Simulation summary

4H-SiC, complex formed by a Be dopant on a Si site and a Ti dopant on a Si site (BeSi–TiSi), 4H host, 0 charge state, spin-1 center at hexagonal and quasi-cubic Si sites, symmetry close to Cs / DD-PBE0 on HSE06 geometries (remark: such values missed their lab check; not corrected for spin contamination) / electron spin dipole-dipole part of the fine-structure parameter D: 1915 MHz / absolute value of the rhombic ZFS parameter E (spin-spin part): 366 MHz